{"formula": "fluorinated (-111)-oriented surface of monoclinic-phase HfO2 with fluorine at 18.3 atoms per square nanometre", "case": "one impact of a neutral 50 eV Ar atom, incident along the normal, aimed at a point 0.1 Å from the middle of the widest gap between the top atoms, on a line that passes 1.73 Å from F 1.0 Å above the top and 1.85 Å from F 0.3 Å above the top, slab at 0 K, at the moment of the greatest force on the projectile", "xc": "PBEsol on r2SCAN geometries", "remark": "not checked against measurements; one trajectory, not a mean", "potential energy (relative to the slab at rest and the projectile far away) [eV]": 35.15}